Calculated properties

the [SbF$_{3}$(H$_{2}$O)$_{2}$] species in an aqueous medium (roughly square pyramidal, singlet) was studied in ωB97M-V/SMD//B3LYP-D4 with no outer waters, where its lowest Wiberg index of any antimony–fluorine bond equals 0.52, its max. WBI(Sb–F) equals 0.55, its minimum Sb–water Wiberg bond order equals 0.16 and its highest WBI among the Sb–H2O bonds equals 0.17.
Within ωB97M-V/SMD//B3LYP-D4 with no outer waters, the aqueous species SbF$_{3}$(OH)$_{3}$⁻ (octahedral coordination, spin singlet) is found to have a lowest Wiberg index of any antimony–fluorine bond of 0.46, a max. WBI(Sb–F) of 0.47 and a Wiberg bond order of the Sb–hydroxide bond of 0.62.